First-principles data

When the gas-phase oxidative addition TaHCp2 + HF → TaH2Cp2F is calculated with PBE0-D3(BJ)//ωB97X-D3(BJ) (remark: the same calculation in ωB97M-V missed its lab check on transition metals' reaction enthalpies; strong spin-orbit coupling is left out), the enthalpy of reaction at 298 K is -170.5 kJ/mol.
We ran PW6B95-D3(BJ)//ωB97X-D3(BJ) on the gas-phase protolysis Ta((CH3)3CN)(N(CH3)2)3 + HI → Ta((CH3)3CN)(N(CH3)2)2I + HN(CH3)2 (remark: the same calculation in ωB97M-V missed its lab check on transition metals' reaction enthalpies) and found that its enthalpy of reaction at 298 K is -91.4 kJ/mol.
When the gas-phase reaction WCl4F + HF → WCl3F2 + HCl is calculated with CCSD(T)//ωB97X-D3(BJ) (remark: the same calculation in ωB97M-V missed its lab check on transition metals' reaction enthalpies; strong spin-orbit coupling is left out), the enthalpy of reaction at 298 K is -11.5 kJ/mol.
We ran PBE0-D3(BJ)//ωB97X-D3(BJ) on the gas-phase protolysis SiHClI2 + HCl → SiCl2I2 + H2 and found that its enthalpy of reaction at 298 K is -72.5 kJ/mol.